- MnCr2TeO8 (Cmmm): r²SCAN+U electric field gradient Vzz at Mn -7.77 ×10²¹ V/m², (Vxx − Vyy)/Vzz at the Mn site 0.09, abs(CQ) for Mn 62.0 MHz, highest ν_NQR(Mn) 18.6 MHz, electric field gradient Vzz at Cr 2.69 ×10²¹ V/m², (Vxx − Vyy)/Vzz at the Cr site 0.51